Calculated properties

| compound | symmetry | theory | remark | mixing energy relative to CsZnI3 and RbZnI3 in the Cmc21 structure [meV/atom] |
|---|---|---|---|---|
| CsRbZn2I6 | Cm | r²SCAN+D3(BJ) | doubtful: it includes the strain energy of another functional's geometry | 0.046 |